Computed values

HgCd6Se7 [R3m], neutral point defect Vac_{Cd} (site 1 of 6), 42-atom cell, from the pure elements / PBEsol+D3(BJ) (remark: doubtful: it includes the strain energy of another functional's geometry) / defect formation energy 3.39 eV
HfSeTe [C2/m], neutral point defect H_{i}, 36-atom cell, from the pure elements / PET-OMat-S (machine-learned potential) (remark: doubtful: it includes the strain energy of another functional's geometry) / defect formation energy 0.79 eV
ZnSc4S2 [Cmcm], neutral point defect Vac_{Zn}, 28-atom cell, from the pure elements / DFT-HSE06 (remark: doubtful: it includes the strain energy of another functional's geometry) / defect formation energy 1.61 eV
MgInAl [I4mm], neutral Al vacancy, 27-atom cell, from the pure elements / r²SCAN+D3(BJ) (remark: doubtful: it includes the strain energy of another functional's geometry) / defect formation energy 0.13 eV
Cu2GaAlO4 [Pmma], neutral F interstitial, 32-atom cell, from the pure elements / DFT-PBEsol / defect formation energy -1.49 eV
ordered Rb₀.₅K₀.₅MgBi [P4mm], neutral K-on-Rb antisite, 24-atom host supercell, chemical potentials taken from the elemental phases / MS2 (remark: doubtful: it includes the strain energy of another functional's geometry) / defect formation energy -0.01 eV
GaPdY2 [Fm-3m], neutral point defect Pd_{Y}, 32-atom cell, from the pure elements / DFT-PBEsol / defect formation energy 0.74 eV
PtMg2BaSi [I4mm], neutral point defect Si_{i}, 25-atom cell, from the pure elements / DFT-HSE06 (remark: doubtful: it includes the strain energy of another functional's geometry) / defect formation energy 0.76 eV
IrPtBaGe2 [I-4m2], neutral point defect Vac_{Ba}, 25-atom cell, from the pure elements / DFT-HSE06 (remark: doubtful: it includes the strain energy of another functional's geometry) / defect formation energy 2.46 eV
NbTa2N3 [P63/mmc], neutral point defect O_{i}, 48-atom cell, from the pure elements / DFT-PBEsol / defect formation energy 2.33 eV
AuRu2Y5 [Fmmm], neutral point defect Y_{Ru} (site 2 of 2), 32-atom cell, from the pure elements / r²SCAN+SOC (remark: doubtful: it includes the strain energy of another functional's geometry) / defect formation energy 2.68 eV
BaCa3Se4 [P63/mmc], neutral Se vacancy (next to 3 Ba and 3 Ca), 48-atom cell, from the pure elements / MS0 (remark: doubtful: it includes the strain energy of another functional's geometry) / defect formation energy 4.72 eV
Ga2InB2Sb5 [Cm], neutral point defect Cu_{i}, 30-atom cell, from the pure elements / PET-MAD-S 1.6 (machine-learned potential) (remark: doubtful) / defect formation energy 1.18 eV
LaKSiSe4 [P21], neutral point defect Vac_{Se} (site 1 of 4), 28-atom cell, from the pure elements / DFT-PBEsol / defect formation energy 2.01 eV
ordered Mg0.125Cd0.375Hg0.5Te [Pm], neutral point defect Vac_{Cd} (site 3 of 3), 32-atom cell, from the pure elements / MACE-MPA-0 (machine-learned potential) / defect formation energy 1.46 eV
Pd9CrTa2 [P4/mmm], neutral point defect Cr_{Ta}, 24-atom cell, from the pure elements / DFT-PBEsol / defect formation energy 1.31 eV
CaLa2CSn [P4/mmm], neutral point defect Vac_{Sn}, 30-atom cell, from the pure elements / DFT-HSE06 (remark: doubtful: it includes the strain energy of another functional's geometry) / defect formation energy 3.56 eV
AsSeCl, neutral point defect As_{Se} in a sheet, 36-atom cell, from the pure elements / DFT (LDA) (remark: doubtful: it includes the strain energy of another functional's geometry) / defect formation energy 1.15 eV
NpSi3 [P4/mmm], neutral point defect Vac_{Si} (site 2 of 2), 32-atom cell, Si-rich / MS1 (remark: doubtful: it includes the strain energy of another functional's geometry) / defect formation energy 1.54 eV
CuBaPS4 [I-4], neutral point defect Vac_{Cu}, 28-atom cell, from the pure elements / DFT (LDA) / defect formation energy -0.03 eV
Mo2WSe2Te4 [P-6m2], neutral point defect Vac_{Mo}, 36-atom cell, from the pure elements / OFR2 (remark: doubtful: it includes the strain energy of another functional's geometry) / defect formation energy 3.15 eV
Sc8GeAs5 [I-4], neutral point defect Vac_{Sc} (site 2 of 2), 28-atom cell, from the pure elements / r²SCAN+SOC (remark: doubtful: it includes the strain energy of another functional's geometry) / defect formation energy 1.41 eV
PtV2Se6 [C2/m], neutral Se vacancy (next to 3 V), 27-atom cell, from the pure elements / DFT-r2SCAN (remark: doubtful: it includes the strain energy of another functional's geometry) / defect formation energy 1.20 eV
Zn2MgTe3 [Cmc21], neutral point defect Vac_{Te} (site 3 of 3), 24-atom cell, from the pure elements / DFT-r2SCAN / defect formation energy 3.57 eV